Formula & Space group & System & Method & Remark & Result \\
\hline
bare Mo(110) & - & ordered monolayer of the carboxylic acid C13H26O2 (R-COOH → RCOO* + ½ H2, R = dodecyl), 4.09 molecules per nm², 2 per cell & optB88-vdW on rev-vdW-DF2 geometries & this kind of calculation missed its lab check; such changes were mostly too negative; noisy by about 0.05 eV; a carboxylate has bent over, and binds through its carbon too & work-function modification Δϕ due to the coating -0.76 eV \\
pristine Si$_{0.5}$Ge$_{0.5}$(100) in the p(2×2) asymmetric-dimer configuration & - & one impact of a neutral 25 eV Ar atom, incident along the normal, aimed at a point 0.1 Å from the highest atom, which is Ge, on a line that passes 0.09 Å from Ge at the top and 1.84 Å from Ge 1.7 Å below the top, slab at 0 K, depths below the host's highest atom, negative above it & r2SCAN molecular dynamics & one trajectory, not a mean & PE gain (t = 1.2 fs) 0.00 eV; PE gain (t = 7.1 fs) 0.13 eV; PE gain (t = 13.1 fs) 0.92 eV; PE gain (t = 19.2 fs) 4.35 eV; PE gain (t = 26.6 fs) 15.82 eV; PE gain (t = 31.3 fs) 8.26 eV \\
gas-phase electron-impact dissociative ionization C$_{2}$H$_{5}$Br + e⁻ → H⁺ + CH$_{2}$BrCH$_{2}$ + 2e⁻ & - & parent molecule: bromoethane & ωB97M-V//ωB97X-D3(BJ) & - & 0 K thermochemical limit for the reaction 17.66 eV \\
gaseous Fe(C4H6)(CO)2⁺ & - & cation of: (butadiene)dicarbonyliron & ωB97M-V//ωB97X-D3(BJ) & a ground state's spin is unsure & multiplicity of the electronic ground state 2 \\
RuF4/RuAl(100) (Al-terminated) & - & - & rev-vdW-DF2 & - & change in zero-point energy upon adsorption 0.04 eV; net atoms-in-molecules (AIM) charge of the adsorbate -2.86 e; change in work function due to adsorption of one adsorbate per 1.07 nm² 0.91 eV; maximum harmonic vibrational wavenumber of the adsorbate 457 cm^-1 \\
CH$_{3}$* on Rh(111) at an acac precoverage of 1.9 nm⁻² & - & 1.57 nm² cell, acac: acetylacetonate & rev-vdW-DF2 & this method missed its lab check on clean surfaces; the clean surface's cell may differ in width & adsorption energy penalty vs. the clean surface (positive = weaker binding) 0.03 eV \\
Cr(CO)$_{6}$ adsorbed on Si(100)-(2×1) with one OH and one H per dimer, all OH on the same side of the row & - & molecular adsorption, coverage 0.85 nm⁻² & r2SCAN+rVV10 & the clean slab may have lower forms & d$_{min}$(H···O) for O-H···O hydrogen bonds donated by the surface 2.23 Å \\
TaN(10$\bar{1}$1) surface reaction Ta(CH$_{3}$)$_{3}$Cl$_{2}$* → Ta(CH$_{3}$)$_{3}$Cl* + Cl* (ε phase, N-terminated slab) & - & - & harmonic transition-state theory on RPBE//rev-vdW-DF2 & it probably has a faster way to split & log10 k$_{fwd}$ (s⁻¹) at 200 °C 10.8; log10 k$_{fwd}$ (s⁻¹) at 300 °C 11.2; log10 k$_{fwd}$ (s⁻¹) at 400 °C 11.4; log10 of the reverse rate constant in s⁻¹ at 300 °C, per site at unit coverages -2.5; base-10 logarithm of the reactive sticking coefficient at 300 °C 0.0 \\
TaNiAs & Pnma & r2SCAN structure, axes b < a < c & r2SCAN+SOC + Boltzmann transport with a constant mean free path & not checked against measurements & transverse orbital magnetoresistance Δρ/ρ at Bλ = 100 T nm (averaged over three axes) 8.0 %; transverse orbital magnetoresistance Δρ/ρ at Bλ = 1000 T nm (averaged over three axes) 230 %; longitudinal orbital MR ratio [ρ(B) − ρ(0)]/ρ(0) at Bℓ = 100 T nm, three-axis mean 2.5 %; longitudinal orbital MR ratio [ρ(B) − ρ(0)]/ρ(0) at Bℓ = 1000 T nm, three-axis mean 29 % \\
bixbyite In2O3 & Ia-3 & Au on In's site, S6-symmetric In site, charge +2 & r2SCAN & - & separation between the gold atom and each of its 6 nearest oxygen atoms 2.03 Å; longitudinal force constant Φ$_{L}$(Au–O) for the 6 O atoms nearest to Au 11.4 eV/Å² \\
rupture of the Si–Ge linkage of SiH$_{2}$(GeH$_{3}$)-GeH$_{3}$ (a molecular model of SiGe) on attack by HF together with CH3COOH in water & - & with 3 extra water molecules treated explicitly, 1 mol L⁻¹ preassembled etchant, via an associative pathway & ωB97M-V/SMD//B3LYP-D4 & this method missed its lab check; in ωB97M-V/SMD it lies below a neighboring minimum, so is no barrier from that side & Gibbs free energy of TS2 (Si–Ge bond cleavage) relative to the separated reactants at 25 °C 87.3 kJ/mol; G(TS3, H transfer) − G(isolated reactants) at 25 °C 77.1 kJ/mol \\
α-quartz SiO2(0001) with 9.7 geminal silanols per nm² & - & Zr atom (in C12H33N4Zr; bonded to 4 N, and to O of the surface) of reacted Zr(NEtMe)4 (turned into C12H33N4Zr (with H from the slab, on O)), coverage 0.70 per nm² & r2SCAN on r2SCAN+rVV10 geometries & other products may be lower & Zr Bader charge (ground state) 2.39 e; QTAIM charge of Zr in the presence of the core hole, including the hole's charge 2.31 e; extra electrons in the adsorbate's Bader volumes with the core hole relative to the ground state (overestimate of charge transfer) 0.12 \\
OZn & - & sodium–vacancy complex ($\mathrm{Na_{Zn}}$–$\mathrm{V_{O}}$), lowest-energy structure taken separately for each charge & DD-r2SCAN & not checked against measurements & lowest eigenvalue of the elastic dipole tensor in charge state +1, with the Fermi level at the VBM (positive for lattice expansion) 10.9 eV; second-largest principal value of the elastic dipole tensor P$_{ij}$ at q = +1 with the Fermi level at the valence band edge (positive sign for expansion) 13.8 eV; largest eigenvalue of the defect force-dipole tensor at charge +1, with the Fermi level at the valence band edge (positive when the defect expands the lattice) 14.2 eV \\
β-Si$_{3}$N$_{4}$(0001) functionalized with NH$_{2}$ at 6.0/nm² and NH at 6.0/nm² & - & band of the umbrella of CH3 bonded to N (mixed with the antisymmetric deformation of CH3 bonded to N; 4 modes per cell) at the reacting site after the step N-H* + SiMe2(NMe2)2 → N-SiMe(NMe2)2* + CH4, cell area 1.5 nm² & PBEsol & not checked against measurements; the product may have lower forms; rough, from few k-points & infrared intensity per cell, sum of the two in-plane polarizations 4.3 km/mol \\
CH$_{3}$O(a) → CH$_{3}$(a) + O(a) on the Al-terminated (001) face of θ-CuAl$_{2}$ & - & - & rev-vdW-DF2 & not checked against measurements & ΔE$_{rxn}$ (species adsorbed separately) -1.47 eV \\
AlNi & Pm$\bar{3}$m, No. 221 & [001]-oriented step edge on the (110) face, 1 ML step without reconstruction, from vicinal (320) (w$_{terrace}$ = 10.1 Å), 2nd most stable step-edge termination at mid-range μ in PBEsol, CN_min = 8 (Ni), ΔN_Al = −0.5 per period referenced to bulk and terraces & r2SCAN+rVV10 on rescaled PBEsol geometries & such dipoles came out smaller than the few measured ones & dipole moment per step-edge period μ$_{step}$ (positive for a work function decrease) 0.143 D \\
amorphous InGaZnO4 (cooled at 270 K/ps) & - & Zn atom (bonded to 4 O; 3.05 Å from the defect) at an O vacancy (charge +2; the missing O was bonded to 2 In and 1 Zn; nearest metals Zn at 2.0 Å, In at 2.5 Å, In at 2.6 Å, Zn at 2.8 Å and Zn at 3.0 Å) & r2SCAN & such values missed their lab check; a learned potential made the glass; includes a lasting rearrangement of the glass; the sign means little, as η is near 1 & nuclear quadrupole coupling constant C_Q of ⁶⁷Zn 22.5 MHz; η$_{Q}$ 0.99 \\
AlN(0001) with every outermost Al atom capped, 75% by NH$_{2}$ and 25% by NH$_{3}$ & - & reaction N-H* + Ru(PhEt)(Et-chd) → N-Ru(Et-chd)(PhEt·H)* (Ru(PhEt)(Et-chd) = (1-ethyl-1,4-cyclohexadiene)(ethylbenzene)ruthenium), supercell area 1.00 nm², p$_{gas}$ = 10 Pa & transition-state theory on rev-vdW-DF2//r2SCAN+rVV10 & this method missed its lab check on sticking probabilities; a lower path may exist; crowded by its periodic images; includes a surface proton's move; the polar slab has an unscreened field; the product can fall back, so it assumes a further step that takes 1 s; with estimated vibrations & log10 of the net rate per site in s⁻¹ at 150 °C, for this reaction in the absence of competing ones -32.0; log10 of the net rate per site in s⁻¹ at 250 °C, for this reaction in the absence of competing ones -28.6; log10 of the net rate per site in s⁻¹ at 350 °C, for this reaction in the absence of competing ones -26.7; log10 of the net rate per site in s⁻¹ at 450 °C, for this reaction in the absence of competing ones -25.3 \\
gas-phase dissociative electron attachment e⁻ + SiMe2(NC4H8) → SiMe2 + NC4H8⁻ & - & ligand: pyrrolidino & PBE0-D3(BJ)//ωB97X-D3(BJ) & not checked against measurements & 0 K thermochemical limit for the reaction 2.52 eV \\
aminated monoclinic HfO2(001), with 3.8 bridging NH2 and 3.8 bridging OH per nm² & - & reaction N-H* + SiMe3(NMe2) → N-SiMe3* + HNMe2 (first ligand exchange), 1.06 nm² surface cell & rev-vdW-DF2//r2SCAN+rVV10 & r2SCAN+rVV10 missed its lab check on barriers & forward reaction barrier from the adsorbed state 1.49 eV; E$_{TS}$ − E(separated reactants) 0.88 eV; E$_{b}$,rev referenced to the adsorbed products 1.42 eV; overall activation energy, largest rise from any state to a later one, with desorption included 1.49 eV \\
cubic O$_{3}$Sc$_{2}$ & Ia$\bar{3}$, No. 206 & scandium monovacancy ($\mathrm{V_{Sc}}$), charge q = -3, host site Sc (CN 6, d(Sc–O) = 2.12 Å) & r2SCAN & such values missed their lab check & O 1s binding-energy shift from the defect-free crystal in the initial-state approximation (average of 6 atoms 2.4 Å from the defect center) -1.32 eV \\
PH3 adsorbed on GaN(0001), with OH on three in four of the top Ga atoms and H2O on the rest & - & coverage 0.95 per nm², intact & HSE06-D3//r2SCAN+rVV10 & not checked against measurements; the slab has an unscreened polarization field; the surface is metastable, as it has a lower form & energy of adsorption, negative when adsorption is favorable -0.34 eV \\
AsGa & - & barium at the gallium position ($\mathrm{Ba_{Ga}}$), charge state -1, off-center Ba, free-carrier scattering neglected, defect concentration 1×10²⁰ cm⁻³ & HSE06 (partly with r2SCAN force constants) + T-matrix and Boltzmann transport & the same calculation in r2SCAN missed its lab check on dopants that give free carriers; the defect's scattering is probably a little low; from a small supercell, whose images affect the defect strongly; rough, as an atom is too loosely held to be harmonic & mean phonon scattering rate at 0.5 THz due solely to defect-induced IFC changes 1.2 ns⁻¹; mean phonon scattering rate at 1 THz due solely to defect-induced IFC changes 120 ns⁻¹; mean phonon scattering rate at 1.5 THz due solely to defect-induced IFC changes 82 ns⁻¹; mean phonon scattering rate at 2 THz due solely to defect-induced IFC changes 110 ns⁻¹; mean phonon scattering rate at 3 THz due solely to defect-induced IFC changes 76 ns⁻¹; mean phonon scattering rate at 4 THz due solely to defect-induced IFC changes 20 ns⁻¹ \\
iodine transfer from adsorbed SiIN(CH$_{3}$)$_{2}$ to the Si-terminated (10$\bar{1}$1) surface of hexagonal MoSi$_{2}$ to form adsorbed SiN(CH$_{3}$)$_{2}$ & - & - & harmonic transition-state theory on optB88-vdW//rev-vdW-DF2 & the same calculation in rev-vdW-DF2 missed its lab check on barriers; the saddle has no imaginary mode on a rigid slab & log10 k$_{fwd}$ (s⁻¹) at 200 °C 8.5; log10 k$_{fwd}$ (s⁻¹) at 300 °C 9.3; log10 k$_{fwd}$ (s⁻¹) at 400 °C 9.9 \\
p(2×2)-O/Ir(111) (0.25 ML, fcc hollow) & - & Co atom (in C10H10Co2O4; bonded to 5 C and Co) of reacted dicobalt hexacarbonyl tert-butylacetylene (split into C10H10Co2O4 (on Ir), CO (on Ir and O) and CO2 (with O from the slab, with no bond to the surface)), adsorbate coverage of 0.98 per nm² & PBEsol ΔSCF on r2SCAN+rVV10 geometries & its lab check passed, but had no case like this; its calibration, in a metal, may not carry over; other products may be lower; less sure for a transition metal in a compound & Fermi-referenced Co 2p3/2 XPS binding energy calibrated to a single measured peak 779.05 eV \\
4H-CSi & - & platinum in an interstitial position ($\mathrm{Pt_{i}}$), lowest-energy structure taken separately for each charge & DD-r2SCAN & not checked against measurements & transition level ε(2+/+) measured from the VBM 0.77 eV; pressure coefficient of the energy separation from the VBM up to the (+2/+1) level 2 meV/GPa; pressure dependence of the (+2/+1) level depth below E$_{C}$, d(E$_{C}$ − E$_{T}$)/dP 1 meV/GPa \\
Si$_{44}$N$_{62}$H$_{26}$ model of a-SiN:H with 20% hydrogen content & - & one Ar atom, bottleneck of one cell, ring atoms: 7 Si and 7 N, center to nearest atom of unperturbed glass: 1.72 Å, shortest contact: 2.33 Å for Ar–H & r2SCAN+rVV10 & not checked against measurements; the glass is a bond-switching model; bonds of the glass change & permeation activation energy E$_{P}$ (maximum along the most favorable pathway through the glass, measured from the free gas) 3.18 eV; diffusion barrier (highest point on the lowest-barrier path through the glass, relative to the lowest-energy site) 2.76 eV; ZPE correction to the permeation barrier 0.03 eV \\
clean (100)-oriented TiN surface & - & reaction Mo(C6H6)2 → C12H11Mo* + H* (by C-H scission, on the surface's metal atoms) at a full inhibitor layer of acetic acid (bound by AcOH → C2H3O2* + ½ H2; 5.6 per nm²), 1.78 nm² supercell & r2SCAN+rVV10 & not checked against measurements; a structure isn't fully relaxed; from a constrained structure, not a true saddle & energy of the transition state with respect to the separated reactants 3.97 eV; change in transition-state energy due to the inhibitor (inhibited − uninhibited, most favorable site on each) 3.65 eV \\
gaseous TaCl(NMe2) & - & name: chloro(dimethylamido)tantalum & r2SCAN-D4//ωB97X-D3(BJ) & not checked against measurements; a ground state's spin is unsure & first vertical ionization energy 6.67 eV; adiabatic ionization energy 6.50 eV; E(neutral) − E(anion) with both at the neutral equilibrium geometry 0.41 eV; EA (adiabatic) 0.45 eV; vertical detachment energy of the anion 0.79 eV \\
tetragonal (P42/nmc) HfO$_{2}$ co-doped with Al on 12.5% and Ge on 6.25% of the cation sites, with compensating vacancies on 3.12% of the O sites & - & zero external stress, random alloy modelled by one Hf$_{26}$Al$_{4}$Ge$_{2}$O$_{62}$ SQS & HSE06 on r2SCAN+rVV10 geometries & the same calculation in r2SCAN+rVV10 missed its lab check; the polar phase is strongly distorted; the tetragonal cell is distorted, and is tetragonal only on average & E − E_Pca2_1 -80.3 meV per formula unit \\
gas-phase reaction FeCpMe(CO)2 → FeCpMe(CO) + CO & - & - & a collision-limit estimate on ωB97M-V//PBE0-D3(BJ) & not checked against measurements; unsure, as CCSD(T) disagrees & upper-limit estimate of log10(k$_{∞}$ / s⁻¹) at T = 200 °C 7.3; upper-limit estimate of log10(k$_{∞}$ / s⁻¹) at T = 300 °C 9.4; upper-limit estimate of log10(k$_{∞}$ / s⁻¹) at T = 400 °C 10.9 \\
gaseous BCl2(SMe)⁻ & - & doublet, anion of: dichloro(methanethiolato)borane & ωB97X-D3(BJ) & - & Hirshfeld partial charge on boron -0.13 e; net charge on each Cl atom from Hirshfeld population analysis -0.28 e; Hirshfeld charge on the methanethiolato ligand -0.31 e; Hirshfeld spin population on the B atom 0.64; per-atom Cl Hirshfeld spin population 0.10; Hirshfeld spin population on the methanethiolato ligand 0.16 \\